With r2SCAN meta-GGA, we obtain for OsO2 (P42/mnm) (+1.8% shear strain between [110] and [001]) a density of states within about 0.2 eV of the Fermi energy of 0.399 states/eV per atom, a direction-averaged ωp of 3.452 eV, a bulk resistivity × MFP, directional mean of 16.63 10⁻¹⁶ Ω m², a strain energy Es of 1.252 meV/atom and a shearing stress of 2.087 GPa.
Calculations on Cu3In4 (Cmmm) (on the lattice of Rh3In4) with HSE06 hybrid DFT yield a density of states within about 0.2 eV of the Fermi energy of 0.253 states/eV per atom.
With HSE06 hybrid DFT, we obtain for Pd2AuSn (Fm-3m) a density of states within about 0.2 eV of the Fermi energy of 0.305 states/eV per atom and a Fermi velocity averaged over the Fermi surface of 11.97 10⁵ m/s.
Calculations on WIrTiAl (F-43m) (on the lattice of NbIrTiAl) with OFR2 yield a density of states within about 0.2 eV of the Fermi energy of 0.938 states/eV per atom, a Fermi velocity averaged over the Fermi surface of 3.142 10⁵ m/s, an electron spin polarization in an energy window around EF of -19.94 % and a maximum site-projected spin moment of 0.848 Bohr magnetons.
With r2SCAN meta-GGA, we obtain for PdNi2InSb (P3m1) (at 5 GPa) a density of states within about 0.2 eV of the Fermi energy of 0.492 states/eV per atom.
With DFT (PBEsol), we obtain for Ca3CoC4 (C2/m) (+0.5% biaxial strain in the (100) plane) a density of states within about 0.2 eV of the Fermi energy of 0.304 states/eV per atom, a strain energy Es of 0.212 meV/atom and a mean in-plane stress (negative in compression) of 0.431 GPa.
With r2SCAN meta-GGA, we obtain for Ti2TaPd3Ge3 (Amm2) a density of states within about 0.2 eV of the Fermi energy of 0.463 states/eV per atom.
With BEEF-vdW, we obtain for H2Hg2O3 (P-3m1) a density of states within about 0.2 eV of the Fermi energy of 0.300 states/eV per atom, an elastic tensor component C11 of 68.07 GPa, an elastic tensor component C12 of 49.03 GPa, an elastic tensor component C13 of 14.48 GPa, an elastic tensor component C33 of 35.11 GPa and an elastic tensor component C44 of 1.52 GPa.
With r2SCAN meta-GGA, we obtain for Ti3NbC4 (R-3m) a density of states within about 0.2 eV of the Fermi energy of 0.238 states/eV per atom.
Calculations on YRhPtAu (Pmmm) with HSE06 hybrid DFT yield a density of states within about 0.2 eV of the Fermi energy of 0.419 states/eV per atom, a Fermi velocity averaged over the Fermi surface of 5.673 10⁵ m/s, a Hill-averaged shear modulus GH of 70.77 GPa, a polycrystalline Young's modulus (Hill) of 185.0 GPa, a Poisson's ratio νH in the Hill approximation of 0.307 and a longitudinal wave velocity of the polycrystalline aggregate of 4.263 km/s.
With rev-vdW-DF2, we obtain for In3AlPSb3 (R3m) (on the lattice of Ga3AlPSb3) a density of states within about 0.2 eV of the Fermi energy of 0.036 states/eV per atom.
Calculations on HfVP (P-62m) with vdW-DF yield a density of states within about 0.2 eV of the Fermi energy of 0.790 states/eV per atom, an electron spin polarization in an energy window around EF of -27.87 % and a maximum site-projected spin moment of 0.850 Bohr magnetons.
With HSE06 hybrid DFT, we obtain for Hf2C (P42/mnm) a density of states within about 0.2 eV of the Fermi energy of 0.396 states/eV per atom.
With HSE06 hybrid DFT, we obtain for Ta4Au (I4/m) a density of states within about 0.2 eV of the Fermi energy of 0.684 states/eV per atom, a Hill-averaged shear modulus GH of 60.83 GPa, a polycrystalline Young's modulus (Hill) of 166.0 GPa, an elastic tensor component C11 of 284.0 GPa, an elastic tensor component C12 of 132.7 GPa and an elastic tensor component C13 of 185.2 GPa.
Calculations on CrB3 (R-3m) (on the lattice of ReB3) with LAK (remark: doubtful: the average over energy may be far from the value at the Fermi level itself, and can even change the other way) yield a density of states within about 0.2 eV of the Fermi energy of 0.384 states/eV per atom.
With vdW-DF-C09, we obtain for MoSiC2 (P3m1) a density of states within about 0.2 eV of the Fermi energy of 0.425 states/eV per atom.
Calculations on TiNbS3Se (Cm) with r²SCAN+rVV10 yield a density of states within about 0.2 eV of the Fermi energy of 0.430 states/eV per atom.
With rMS-RPBEl, we obtain for HfSi (Cmcm) a density of states within about 0.2 eV of the Fermi energy of 0.249 states/eV per atom and a Fermi velocity averaged over the Fermi surface of 5.501 10⁵ m/s.
With WC, we obtain for CaGa3Al (I4mm) a density of states within about 0.2 eV of the Fermi energy of 0.202 states/eV per atom.
With DFT-LDA, we obtain for WZrGe2 (P-6m2) (on the lattice of WTiGe2) (remark: doubtful) a density of states within about 0.2 eV of the Fermi energy of 0.533 states/eV per atom.
With HSEsol, we obtain for Sc2MgSi2 (P4/mbm) (remark: doubtful) a density of states within about 0.2 eV of the Fermi energy of 0.247 states/eV per atom.
With DFT (PBEsol), we obtain for Al2B3As3Sb2 (Imm2) a density of states within about 0.2 eV of the Fermi energy of 0.219 states/eV per atom.
With HSE06 hybrid DFT, we obtain for MgY3C (Pm-3m) a density of states within about 0.2 eV of the Fermi energy of 0.940 states/eV per atom.
Calculations on NbB3 (R-3m) with r²SCAN+SOC yield a density of states within about 0.2 eV of the Fermi energy of 0.388 states/eV per atom.